Computed values

We ran DD-r²SCANH with spin-orbit coupling on cadmium(II) oxide [No. 136] and found that its calculated band gap is 1.1 eV. In experiments on CdO (phase not stated), the band gap is 0.84 eV (indirect).
When the silver gold iodide AgAuI2 [No. 122] is calculated with HSE06, the calculated band gap is 1.5 eV.